{"formula": "Cu native-oxide surrogate, Cu2O(100) with 5.6 bridging OH per square nanometer", "case": "reaction Mo(MeCp)(CO)2(NO) → C8H6MoNO3* + H* (by C-H scission; Mo(MeCp)(CO)2(NO) = dicarbonyl(methylcyclopentadienyl)(nitrosyl)molybdenum), cell footprint 1.43 nm²", "xc": "r2SCAN+rVV10", "transition-state Bader charge of the reacting Cu atom [e]": 0.58, "transition-state Bader charge of the reacting O atom [e]": -1.21, "transition-state Bader charge of the reacting C atom [e]": -0.45, "transition-state Bader charge of the reacting H atom [e]": 0.58}
{"formula": "Cu (111), bare", "case": "reaction Hf(OtBu)4 → Hf(OtBu)3* + OtBu* (Hf(OtBu)4 = tetrakis(tert-butoxo)hafnium) at a full inhibitor layer of 3-hexyne (bound by hexyne → C6H9* + ½ H2; 2.7 per nm²), less one molecule per cell,, cell footprint 1.48 nm²", "xc": "r2SCAN+rVV10", "remark": "the inhibitors move aside, over an unknown barrier", "transition-state Bader charge of the reacting Cu atom [e]": 0.51, "transition-state Bader charge of the reacting Hf atom [e]": 2.53, "transition-state Bader charge of the reacting O atom [e]": -1.14}